rhombohedral CdHgSSe (R3m), [0001] axis strained uniaxially by +0.8% by PET-OMAD-S (machine-learned potential) → energy difference ΔE with respect to the unstrained lattice 0.332 meV/atom, tension-positive uniaxial stress 0.482 GPa
orthorhombic TiO<sub>2</sub> (titanium(IV) oxide) (Pnma) by PBEsol → distance from oxygen to the furthest atom in its first coordination sphere 1.976 Å
Al3P2As (Imm2) by HSE06@PBE → calculated smallest direct gap 2.256 eV
rhombohedral Al<sub>4</sub>PAs<sub>2</sub>Sb (R3m) by r²SCAN+D4 → calculated band-gap energy 0.72 eV
trigonal Fe-Co-Au compound Fe<sub>3</sub>CoAu<sub>2</sub> (P3m1) by PBEsol → atomic volume 13.5 Å^3/atom
orthorhombic strontium hafnium zirconium oxide (Sr<sub>2</sub>HfZrO<sub>6</sub>) (Pmm2), pressure: 3 GPa by PBE0@PBE → calculated band-gap energy 6.15 eV
hexagonal Pd-Cd compound PdCd (P-6m2) by revPBE → elastic stiffness coefficient c<sub>13</sub> 81.88 GPa, elastic stiffness coefficient c<sub>33</sub> 179.9 GPa, elastic stiffness coefficient c<sub>44</sub> 42.34 GPa, ν (Hill average) 0.378, longitudinal wave speed c<sub>L</sub> in a polycrystal 3.502 km s⁻¹, polycrystalline shear wave velocity 1.551 km s⁻¹
W4Mo (R-3m) by PBEsol → a-axis lattice constant 4.453 Å, unit cell dimension c 13.64 Å, calculated density 17.68 g cm⁻³, ⟨d<sub>NN</sub>⟩ 2.727 Å, distance from tungsten to the closest atom in its first coordination shell 2.727 Å, distance from tungsten to the furthest atom in its first coordination sphere 2.732 Å
As4P3Br3, sheet, +2.4% uniaxial strain along a shortest lattice vector, other dimensions held by PBE (remark: doubtful) → E<sub>vac</sub> − E<sub>VBM</sub> 5.40 eV
Ru2Cl3Br3 (Amm2), +2.4% biaxial strain in the (001) plane by PBE → D(E) averaged from about 0.2 eV below to about 0.2 eV above E<sub>F</sub> 0.848 states/eV per atom
tetragonal cobalt nickel silicide (CoNi<sub>2</sub>Si<sub>6</sub>) (I4/mmm), pressure: 1.5 GPa by GFN1-xTB (tight binding) → atomic volume 14.2 Å^3/atom
α-trigermanium tetranitride by PBE (remark: doubtful: it includes the strain energy of another functional's geometry) → formation enthalpy -0.04 eV per atom; vs experiment: Ge3N4 (phase not stated): formation enthalpy -65.3 kJ/mol, or -0.0967 eV/atom (298 K)